Formula, System, Method, Remark, Outward kinetic energy left to the SiCl once it has escaped (estimated after a recoil of 9.526 eV) [eV]
Si(100)(2×1) with H–Si–Si–H dimers after replacement of H by Cl to a coverage of 6.8 × 10¹⁴ atoms/cm², "recoil ejection of SiCl from the surface, kick along the outward normal to the group SiCl as a whole, which has 3 Si-Si bonds to the surface and whose Si lies 1.94 Å below the highest atom, 1.18 nm² cell at 0 K", r²SCAN molecular dynamics, not checked against measurements, 0.24